Crystal & Space group & Case & Theory & Remark & Result \\
\hline
gas-phase ligand exchange AlF3 + Si(CH3)3(N(CH3)2) → Al(N(CH3)2)F2 + SiF(CH3)3 & - & - & ωB97M-V//ωB97X-D3(BJ) & - & Eckart tunnelling factor κ at 100 °C for the highest TS 1; Eckart tunnelling factor κ at 200 °C for the highest TS 1; Eckart tunnelling factor κ at 300 °C for the highest TS 1; Eckart tunnelling factor κ at 400 °C for the highest TS 1 \\
NbSi$_2$ & P6$_2$22 & iron impurity atoms dissolved, chemical potentials bounded by the elemental phases or spontaneous vacancy formation, competing compounds not considered & RPBE on r2SCAN geometries & not checked against measurements & activation energy for interstitial diffusion at equilibrium under Nb-rich conditions, referenced to the most stable site 3.01 eV; activation energy for interstitial diffusion at equilibrium under Si-rich conditions, referenced to the most stable site 3.34 eV \\
hydroxylated α-Al$_2$O$_3$(0001) surface with 15.3 bridging OH groups per nm² & - & band of the Al-O stretch of OH bonded to two Al (mixed with the rock of CH3 bonded to Si; antisymmetric Si-C stretch of CH3 bonded to Si; one mode per cell) at the reacting site before the step O-SiMe3* + ZnEt2 → O-ZnEt* + SiMe3Et (earlier: SiMe3(NMe2) binds at O-H and loses NMe2 as HNMe2), in-plane cell area of 1.4 nm² & GGA-PBEsol & such values missed their lab check in r2SCAN+rVV10 & harmonic vibrational frequency 634 cm-1 \\
(101)-oriented α-cristobalite SiO$_2$ with a single-silanol surface concentration of 4.9 × 10¹⁴ cm⁻² & - & C atom (in C6H18SbSi2Sn; bonded to 3 H and Si; one of 6 alike) of the adsorbed product of the step O-SnCl* + Sb(SiMe3)3 → O-Sn(Sb(SiMe3)2)* + SiMe3Cl (earlier: SnCl2 binds at O-H and loses Cl as HCl), adsorbate coverage of 0.61 per nm² & r2SCAN ΔSCF on r2SCAN+rVV10 geometries & not checked against measurements; the product may have lower forms; less sure, as electrons probably drifted into a level that the hole pulls down & core-level C 1s binding-energy shift (relative to C bonded to 3 H and Si in gaseous Sb(SiMe3)3) -0.17 eV; final-state (screening) part of the C 1s shift (relative to C bonded to 3 H and Si in gaseous Sb(SiMe3)3) -0.50 eV \\
reaction Ru(CH2CHCHCH2)(PhEt)* → Ru(PhEt)* + CH2CHCHCH2* on Ru(10-15) precovered with 1.2 PhEt per nm² & - & 1.69 nm² cell, PhEt: ethylbenzene & harmonic transition-state theory on rev-vdW-DF2 & this method missed its lab check on clean surfaces' barriers; an adsorbate's ring lies on the surface, and has nearly left its metal; the barrier may be too high, as the path starts above the reactants' lowest state; the saddle has no imaginary mode on a rigid slab; may be too fast, as any rise to the separated fragments isn't counted & 200 °C forward rate constant, log10(k/s⁻¹) 5.0; 300 °C forward rate constant, log10(k/s⁻¹) 6.5; 400 °C forward rate constant, log10(k/s⁻¹) 7.5 \\
Ca-doped polar orthorhombic Hf$_{0.5}$Zr$_{0.5}$O$_2$ (Pca2₁) with Ca on 6.25% of cation sites and charge-compensating vacancies on 3.12% of O sites & - & coherent with the (111) plane of the polar phase at 0% biaxial strain, in its own most stable orientation, one SQS supercell (Hf$_{15}$Zr$_{15}$Ca$_2$O$_{62}$) & r2SCAN+rVV10 & - & effective CN of O 3.4; average first-shell bond length of O 2.136 Å \\
a-InGaZnO$_4$ (cooling rate 270 K/ps) & - & In atom (bonded to 6 O; 3.53 Å from the defect) (the higher in coupling of 2 such) at an O vacancy with one H 2.7 Å away (charge -1; as H on metal; the missing O was bonded to 1 In, 1 Ga and 1 Zn; the metals nearest to the vacant site are In at 1.3 Å, Ga at 1.6 Å, Zn at 2.7 Å, In at 3.1 Å and Ga at 3.4 Å) & r²SCAN & such values missed their lab check, which had only other elements; a learned potential made the glass; metals trap two of the electrons, and in HSE06 such forms are almost never as stable as charge +1; the sign means little, as η is near 1 & nuclear quadrupole interaction constant C_Q(¹¹⁵In) -191 MHz; η (EFG) 0.94 \\
[Rh(C$_3$H$_4$N$_2$)(OH)(H$_2$O)$_4$]²⁺(aq) & - & octahedral, singlet, ligand bound by 1 ring N, protonated at ring N; ligand, in any protonation state: imidazole & ωB97M-V/SMD//B3LYP-D4 with no outer waters & - & ε$_{HOMO}$ -9.565 eV; lowest unoccupied molecular orbital (LUMO) energy (state may be diffuse) 0.069 eV; implicit solvation energy -868.9 kJ/mol; total dipole moment (COM origin) 2.93 D \\
bare rhodium (111) substrate & - & band of the antisymmetric N-C stretch of CH3 bonded to N (mixed with the rock of CH3 bonded to N; the higher in wavenumber of 2 such; one mode per cell) at the reacting site before the step NMe2* + H* → HNMe2 (earlier: HNMe2 dissociates at a bond to H), in-plane cell area of 1.0 nm² & rev-vdW-DF2 & not checked against measurements & infrared band strength per cell for out-of-plane polarisation 0.0 km/mol \\
short-circuited metal-ferroelectric-metal capacitor with (001)-oriented Pca21 HfO$_2$ and NiSi$_2$(110) electrodes & - & 8 cation planes thick, fluorite-type NiSi2 strained to fit the film, abrupt single-domain model, polarization counted from cubic fluorite, polarized from bottom to top, with one O moved from the film's outermost layer into the electrode at the top interface, one per 79 Å², neutral cell, planes counted from the interface that the polarization points away from & r2SCAN+rVV10 & not checked against measurements & average atoms-in-molecules (AIM) charge per cation in cation layer 1 2.53 e; average atoms-in-molecules (AIM) charge per cation in cation layer 2 2.65 e; average atoms-in-molecules (AIM) charge per cation in cation layer 3 2.65 e; average atoms-in-molecules (AIM) charge per cation in cation layer 4 2.65 e; average atoms-in-molecules (AIM) charge per cation in cation layer 5 2.66 e; average atoms-in-molecules (AIM) charge per cation in cation layer 6 2.66 e \\
diamond cubic Si & - & $\mathrm{S_{Si}}$–$\mathrm{C_{Si}}$ center, charge-state-specific ground-state geometry & HSE & - & algebraically smallest eigenvalue of P$_{ij}$, the elastic dipole tensor, in the 0 charge state (positive if the crystal expands) -19.0 eV; P$_2$ (q = 0), elastic dipole tensor eigenvalue with P$_1$ ≤ P$_2$ ≤ P$_3$ (positive for expansion) -19.0 eV; largest principal value of the elastic dipole tensor in charge state 0 (positive for lattice expansion) 3.5 eV \\
Si$_3$H$_8$* → SiH$_3$SiH$_2$* + SiH$_3$* on CH$_2$CHCH$_2$-precovered (3.4 nm⁻²) Co/Si-terminated CoSi(100) & - & in-plane cell area 1.17 nm² & harmonic transition-state theory on optB88-vdW//rev-vdW-DF2 & the same calculation in rev-vdW-DF2 missed its lab check on clean surfaces' barriers; the layer rearranges into a higher form than its reference, and a lower one may exist; the barrier may be far too high, as the path may not begin at the reactant's lowest pose; a lower path, on which other bonds change too, may exist & log₁₀(k_−1/s⁻¹), reverse step, per site with θ = 1 for each reacting adsorbate, T = 300 °C -13.6 \\